crystal  space group  system  method  D(E) averaged from about 0.2 eV below to about 0.2 eV above EF [states/eV per atom]
Ga2SeTe2  R-3m, No. 166  on the lattice of Sb2SeTe2  rVV10  0.621